Computed values

crystal, symmetry, theory, remark, Zr2PtPd–Zr2PtNi mixing energy (Pmn21 endmembers as reference) [meV/atom]
NiPdPt2Zr4, Pm, optB86b-vdW, doubtful: it includes the strain energy of another functional's geometry, 1.085